{"formula": "Ti3Fe6Sn2C", "sg": "P-3m1", "xc": "GGA-PBEsol", "formation energy [eV per atom]": 0.0}